Computed values

formula  functional  remark  calculated gap with tail states [eV]
amorphous Si37Al36Sc27 oxynitride with 25% N  HSE06 hybrid DFT  a learned potential made the glass  4.489
a-SiO₂-SrO (40 mol% SrO, balance SiO₂)  r2SCAN meta-GGA  a learned potential made the glass  4.434
a-As₀.₄Se₀.₆  HSE06 hybrid DFT  a learned potential made the glass  1.90
a-SiO₂-SrO-Al₂O₃ (44 mol% SrO and 4.7 mol% Al₂O₃, balance SiO₂)  r2SCAN meta-GGA  a learned potential made the glass  4.141
amorphous Si91La9 oxynitride with 6% N  HSE06 hybrid DFT  a learned potential made the glass  5.107
a-Si₀.₅₅Ta₀.₄₅OxNy (N/(N+O) = 0.18)  HSE06 hybrid DFT  a learned potential made the glass  3.659
amorphous Si94Sr6 oxide  HSE06 hybrid DFT  a learned potential made the glass  5.672
amorphous Al₂O₃-doped SiO₂ (14.3 mol% Al₂O₃)  HSE06 hybrid DFT  a learned potential made the glass  5.951
a-Si₀.₅₂La₀.₃₅Y₀.₁₃OxNy (N/(N+O) = 0.06)  HSE06 hybrid DFT  a learned potential made the glass  5.103
a-MgO-SiO₂-Al₂O₃-TiO₂ (34 mol% SiO₂, 5.2 mol% TiO₂ and 3.1 mol% Al₂O₃, balance MgO)  HSE06 hybrid DFT  a learned potential made the glass  5.063
a-Al₂O₃-SiO₂-La₂O₃ (34.3 mol% Al₂O₃ and 14.9 mol% La₂O₃, balance SiO₂)  r2SCAN meta-GGA  a learned potential made the glass  4.331
a-Al₂O₃-SiO₂-SrO (43.9 mol% Al₂O₃ and 11.5 mol% SrO, balance SiO₂)  r2SCAN meta-GGA  a learned potential made the glass  4.328